DFT results

- Pb$_3$SeTe$_2$ [P$\bar{3}$m1, no. 164]: PBE E$_{form}$ -0.46 eV/atom